Simulation summary

r2SCAN+rVV10 run on bare W(110), reaction HfCp(NMe2)3 → C11H22HfN3* + H* (by C-H scission; HfCp(NMe2)3 = (cyclopentadienyl)tris(dimethylamido)hafnium) at a full inhibitor layer of aniline (bound by aniline → C6H6N* + ½ H2; 2.0 per nm²), 1.48 nm² cell finished: Bader net atomic charge of the reacting W at the saddle point = 0.23 e, Bader net atomic charge of the reacting C at the saddle point = -0.33 e, Bader net atomic charge of the reacting H at the saddle point = -0.10 e